When a (11-20) slab of BiFeO3 in R3c (d_slab = 10.9 Å) is calculated with DFT-PBEsol (remark: not the ground state), the calculated band gap E_g is 0.00 eV.

We ran AM05 on Ba2HfO4 in I4/mmm and found that its calculated band gap E_g is 3.47 eV.